Computed values

We ran RPBE ΔSCF on r2SCAN+rVV10 geometries on a surface Ir atom (bonded to 9 Ir, and to I of the adsorbate; level with the adsorbate-free surface's top heavy atom; one of 6 alike) beside reacted SiH2I2 (split into SiH (on Ir), H (on Ir) and 2 × I (on Ir)) on adsorbate-free Ir(111) (coverage 0.98 per nm²) (remark: its lab check passed, but had no case like this; other products may be lower) and found that its Fermi-referenced Ir 4f7/2 XPS binding energy calibrated to a single measured peak is 60.45 eV and its E_B(Ir 4f7/2) − E_B(substrate Ir 4f7/2) is -0.36 eV.
We ran r2SCAN-D4//ωB97X-D3(BJ) on gaseous ScCl2(OMe) (name: dichloro(methoxo)scandium) (remark: not checked against measurements) and found that its IP_vert is 10.04 eV, its adiabatic ionization energy (AIE) is 9.77 eV, its vertical EA is 1.03 eV, its electron affinity (adiabatic) is 1.25 eV and its vertical photodetachment energy of the anion is 1.45 eV.